formula, system, method, remark, highest harmonic wavenumber of H [cm-1], Bader charge of H [e]
V_O+H complex in a-InGaO with In:Ga = 3:1, "charge state +1, H–In bond lengths 1.97, 2.12 and 2.38 Å, nearest H–O distance 2.60 Å", DFT-r2SCAN, a learned potential made the glass; this method's wavenumbers just missed their lab check, 1119, -0.51
interstitial H in non-crystalline Ga-Zn oxide of metal ratio Ga:Zn = 1:5, "charge: -1, H–Zn bonds: 1.61 Å and 1.67 Å, nearest O to H: 2.75 Å", DFT-r2SCAN, a learned potential made the glass; this method's wavenumbers just missed their lab check, 1669, -0.39
V_O+H complex in a-InGaO with In:Ga = 1:1, "H attached to both In (1.85 Å) and Ga (2.07 Å), 2.63 Å from the closest O, charge state q = +1", DFT-r2SCAN, a learned potential made the glass; this method's wavenumbers just missed their lab check, 1328, -0.46
V_O+H complex in a-InSnO with In:Sn = 9:1, "charge: -1, H–In bonds: 1.97 Å and 2.00 Å, nearest O to H: 2.54 Å", DFT-r2SCAN, a learned potential made the glass; this method's wavenumbers just missed their lab check, 1336, -0.51
an O vacancy holding one H in amorphous In-Ga-Zn oxide (In:Ga:Zn = 1:4:1), "charge -1, with H bonded to Ga at 1.57 Å, and 2.40 Å from the nearest O", DFT-r2SCAN, a learned potential made the glass; this method's wavenumbers just missed their lab check, 1922, -0.47
V_O containing one H in amorphous In_4Ga_1Sn_1O_x, "charge: -1, H–In bonds: 1.79 Å and 2.20 Å, nearest O to H: 2.61 Å", DFT-r2SCAN, a learned potential made the glass; this method's wavenumbers just missed their lab check, 1571, -0.43
interstitial H in non-crystalline In-Ga oxide of metal ratio In:Ga = 1:5, "charge: -1, H–Ga bonds: 1.56 Å and 2.03 Å, nearest O to H: 2.32 Å", DFT-r2SCAN, a learned potential made the glass; this method's wavenumbers just missed their lab check, 1900, -0.43
interstitial H in non-crystalline In-Ga oxide of metal ratio In:Ga = 2:1, "q = -1, H–In = 1.75 Å, nearest O at 2.49 Å from H", DFT-r2SCAN, a learned potential made the glass; this method's wavenumbers just missed their lab check, 1683, -0.36
"H_i defect in amorphous In-Ga-Zn oxide, cation ratio In:Ga:Zn = 5:1:6", "q = -1, d(H–Zn) = 1.86 Å, d(H–In) = 1.98, 2.23 Å, nearest H···O = 2.44 Å", DFT-r2SCAN, a learned potential made the glass; this method's wavenumbers just missed their lab check, 1273, -0.48
interstitial H in amorphous In-Ga-Sn-Zn oxide (In:Ga:Sn:Zn = 2:1:1:2), "H attached to both Zn (1.69 Å) and In (1.80 Å), 2.28 Å from the closest O, charge state q = -1", DFT-r2SCAN, a learned potential made the glass; this method's wavenumbers just missed their lab check, 1745, -0.44
"single H atom trapped in an O vacancy in amorphous InGaZnO4, cooled at 270 K/ps", "H attached to both Ga (1.67 Å) and Zn (1.79 Å), 2.52 Å from the closest O, charge state q = +1", DFT-r2SCAN, a learned potential made the glass; this method's wavenumbers just missed their lab check, 1607, -0.46
V_O containing one H in amorphous In_2Ga_3Zn_1O_x, "H attached to both Ga (1.67 Å) and In (1.82 Å), 2.62 Å from the closest O, charge state q = +1", DFT-r2SCAN, a learned potential made the glass; this method's wavenumbers just missed their lab check, 1856, -0.45
interstitial H in amorphous Ga-Zn oxide (Ga:Zn = 1:2), "charge -1, with H bonded to Zn at 1.71 Å, Zn at 1.72 Å, and 2.76 Å from the nearest O", DFT-r2SCAN, a learned potential made the glass; this method's wavenumbers just missed their lab check, 1508, -0.46
V_O containing one H in amorphous In_2Ga_1Zn_1O_x, "q = +1, d(H–Zn) = 1.93 Å, d(H–In) = 2.12, 2.19 Å, nearest H···O = 2.81 Å", DFT-r2SCAN, a learned potential made the glass; this method's wavenumbers just missed their lab check, 945, -0.52
V_O containing one H in amorphous In_10Ga_1Zn_1O_x, "charge state +1, H–In bond lengths 1.96, 2.26 and 2.35 Å, nearest H–O distance 2.69 Å", DFT-r2SCAN, a learned potential made the glass; this method's wavenumbers just missed their lab check, 1073, -0.51
V_O containing one H in amorphous In_3Sn_1Zn_2O_x, "H attached to both In (1.80 Å) and Zn (2.11 Å), 2.60 Å from the closest O, charge state q = -1", DFT-r2SCAN, a learned potential made the glass; this method's wavenumbers just missed their lab check, 1501, -0.46
V_O+H complex in a-InZnO with In:Zn = 1:1, "q = -1, d(H–Zn) = 1.58 Å, d(H–In) = 2.15, 2.42 Å, nearest H···O = 2.51 Å", DFT-r2SCAN, a learned potential made the glass; this method's wavenumbers just missed their lab check, 1631, -0.46
interstitial H in amorphous Ga-Zn oxide (Ga:Zn = 1:1), "charge -1, with H bonded to Zn at 1.68 Å, Ga at 1.80 Å, and 2.51 Å from the nearest O", DFT-r2SCAN, a learned potential made the glass; this method's wavenumbers just missed their lab check, 1431, -0.46
an O vacancy holding one H in amorphous In-Zn oxide (In:Zn = 1:3), "charge -1, with H bonded to Zn at 1.70 Å, Zn at 1.79 Å, and 2.50 Å from the nearest O", DFT-r2SCAN, a learned potential made the glass; this method's wavenumbers just missed their lab check, 1330, -0.45
interstitial H in non-crystalline Ga-Zn oxide of metal ratio Ga:Zn = 2:1, "H attached to both Zn (1.66 Å) and Ga (1.69 Å), 2.60 Å from the closest O, charge state q = -1", DFT-r2SCAN, a learned potential made the glass; this method's wavenumbers just missed their lab check, 1599, -0.43
V_O containing one H in amorphous In_3Ga_1Zn_2O_x, "H attached to both In (1.83 Å) and Zn (1.99 Å), 2.49 Å from the closest O, charge state q = -1", DFT-r2SCAN, a learned potential made the glass; this method's wavenumbers just missed their lab check, 1439, -0.45
V_O containing one H in amorphous In_1Ga_2Zn_1O_x, "H attached to both Ga (1.64 Å) and Zn (1.86 Å), 2.81 Å from the closest O, charge state q = +1", DFT-r2SCAN, a learned potential made the glass; this method's wavenumbers just missed their lab check, 1633, -0.45
V_O+H complex in a-GaZnO with Ga:Zn = 5:1, "charge: -1, H–Ga bonds: 1.59 Å and 2.15 Å, nearest O to H: 2.46 Å", DFT-r2SCAN, a learned potential made the glass; this method's wavenumbers just missed their lab check, 1750, -0.43
a-Ga2O3:H_i, "charge: -1, H–Ga bonds: 1.63 Å and 1.83 Å, nearest O to H: 2.41 Å", DFT-r2SCAN, a learned potential made the glass; this method's wavenumbers just missed their lab check, 1726, -0.45